Simulation summary

| formula | space group | system | theory | theoretical band gap [eV] | measured |
|---|---|---|---|---|---|
| AuCuO | Cmme | lattice fixed to that of AgCuO | DFT-PBEsol | 0.00 | - |
| K3P | P63/mmc | - | PBE0 | 1.48 | - |
| Li2BiNbO6 | P4/m | at 4 GPa | DFT-PBEsol | 0.00 | - |
| zinc-blende aluminum arsenide | F-43m | biaxially strained by +1.5% in the (001) plane | revPBE | 1.35 | unstrained AlAs (zincblende, F-43m): band gap 2.15 eV (300 K, indirect) |